DFT results

[r2SCAN] intermetallic Zr5Ru4Ag (P4/mmm): unscreened plasma energy of free electrons = 3.86 eV, least unscreened plasma energy over polarisations = 2.41 eV, lowest plasmon = 12.20 eV, sunlight absorbed by an opaque piece = 43 %, daylight through a 10 nm film = 24 %, width of hyperbolic range = 0.00 eV
[r2SCAN] Mg12Pd6Ga (R-3): interband ε2 (0.5 eV) = 145, interband ε2 (0.75 eV) = 66, interband ε2 (1 eV) = 38, interband ε2 (1.25 eV) = 23, interband ε2 (1.5 eV) = 15, interband ε2 (2 eV) = 11
[r2SCAN] intermetallic RuInSn2 (Cmcm): quadrupole coupling size (In) = 397 MHz, highest NQR line (In) = 61.5 MHz, field gradient Vzz (Sn) = 8.90 ×10²¹ V/m², field gradient's asymmetry (Sn) = 0.40
[r2SCAN] hexagonal Fe17Yb2: states at the Fermi level = 0.87 per eV per atom
[r2SCAN] lanthanum rhodium telluride (LaRhTe) (P3m1): field gradient Vzz (La) = -0.83 ×10²¹ V/m², field gradient's asymmetry (La) = 0.00, quadrupole coupling size (La) = 4.12 MHz, highest NQR line (La) = 0.883 MHz, field gradient Vzz (Rh) = 14.0 ×10²¹ V/m², field gradient's asymmetry (Rh) = 0.00
[r2SCAN] intermetallic CaScAu4Zn2 (R-3m): electrons per atom (filled shells, Sc 3d) = 2.0, band centre from the Fermi level (filled shells, Sc 3d) = -2.79 eV, electrons per atom (filled shells, Au 5d) = 9.7, band centre from the Fermi level (filled shells, Au 5d) = -4.90 eV, electrons per atom (filled shells, Zn 3d) = 10, band centre from the Fermi level (filled shells, Zn 3d) = -7.55 eV
[r²SCAN+rVV10] Cl6Cs2NaP (Fm-3m): electrons per atom (filled shells, Cs 5p) = 6.0, band centre from the valence band top (filled shells, Cs 5p) = -6.81 eV, electrons per atom (filled shells, P 3p) = 2.3, electrons per atom (filled shells, Cl 3p) = 5.5, band centre from the valence band top (filled shells, Cl 3p) = -2.25 eV
[r2SCAN] CuPd2O4 (Fd-3m): net moment = 0.00 μB per atom